Simulation summary

| crystal | space group | theory | result |
|---|---|---|---|
| SrNi$_3$Pd$_4$O$_{12}$ | Im$\bar{3}$ | r2SCAN+U | Sr-site V$_{zz}$ 0.00 ×10²¹ V/m²; Ni-site V$_{zz}$ 20.3 ×10²¹ V/m²; EFG asymmetry parameter η at the Ni site 0.09; magnitude of e²qQ/h at the Ni site 79.5 MHz; highest zero-field quadrupole resonance frequency of the Ni nuclei 39.8 MHz; O-site V$_{zz}$ -14.9 ×10²¹ V/m² |
| ErCuP2 | Pnma | DFT-r2SCAN | Cu-site V$_{zz}$ 0.64 ×10²¹ V/m²; EFG asymmetry parameter η at the Cu site 0.08; magnitude of e²qQ/h at the Cu site 3.41 MHz; highest zero-field quadrupole resonance frequency of the Cu nuclei 1.71 MHz |